Computed values

At the r²SCAN on HSE06 geometries level, Na on Mg's site next to a vacancy of Mg in MgO (Fm-3m) (charge 0, spin 3/2, about Cs symmetry) shows a net spin magnetization summed over all Mg sites of -0.05 electrons, a net spin magnetization summed over all Na sites of 0.00 electrons and a net spin magnetization summed over all O sites of 3.05 electrons.